Computed values

Crystal & Case & Method & Remark & Result \\
\hline
clean Ta(110) single-crystal surface & ordered monolayer of the thiol C11H25NS (R-SH → RS* + ½ H2, R = 11-aminoundecyl) & rev-vdW-DF2 & this kind of calculation missed its lab check & energetically most favorable coverage on a per-molecule basis (out of 3.72, 4.35 and 5.21) 3.72 molecules/nm² \\
bare rutile TiO2(110) & ordered monolayer of the carboxylic acid C8H8O2 (R-COOH → RCOO* + H*, R = benzyl, H* on a surface anion) & BEEF-vdW on rev-vdW-DF2 geometries & this kind of calculation missed its lab check; sensitive to the slab's thickness; at one density or more, not every molecule is bonded to the surface; at one density or more, protons moved, so the layer isn't quite the equation's product & energetically most favorable coverage on a per-molecule basis (out of 2.61, 3.49 and 5.23) 2.61 molecules/nm² \\
clean Pt(111) single-crystal surface & ordered monolayer of the carboxylic acid C13H10O2 (R-COOH → RCOO* + ½ H2, R = biphenyl-4-yl) & optB88-vdW on rev-vdW-DF2 geometries & this kind of calculation missed its lab check & energetically most favorable coverage on a per-molecule basis (out of 3.75, 4.28 and 5) 5.00 molecules/nm² \\
clean Ag(111) single-crystal surface & ordered monolayer of the phosphonic acid C6H6F9O3P (R-PO(OH)2 → RPO3H* + ½ H2, R = 1H,1H,2H,2H-perfluorohexyl) & optB88-vdW on rev-vdW-DF2 geometries & this kind of calculation missed its lab check & energetically most favorable coverage on a per-molecule basis (out of 2.32, 2.78 and 3.47) 3.47 molecules/nm² \\